Q: What does r²SCAN+rVV10 give for cubic Hg3Se2Cl2 (space group I213, No. 199) (remark: without LO-TO splitting)?
A: The maximum zone-center phonon frequency (no LO-TO splitting) is 221 cm-1.

Task: estimate the r²SCAN+rVV10 result for monoclinic LaInS3 (space group P21/m, No. 11) (remark: without LO-TO splitting).
Answer: maximum zone-center phonon frequency (no LO-TO splitting) 359 cm-1

Q: What does r²SCAN+rVV10 give for Y2ZnSe4 (space group Fd-3m) (remark: without LO-TO splitting)?
A: The maximum zone-center phonon frequency (no LO-TO splitting) is 244 cm-1.

Task: estimate the r2SCAN result for orthorhombic AgCu2PS4 (space group Pmn21, No. 31) (remark: without LO-TO splitting).
Answer: maximum zone-center phonon frequency (no LO-TO splitting) 501 cm-1